DFT results

iridium (Ir) in Fm-3m, no. 225, scandium impurity atoms dissolved
functional: r2SCAN
remark: this method missed its lab check on differences between solutes
equilibrium activation energy of diffusion by vacancies, from its most stable site: 4.18 eV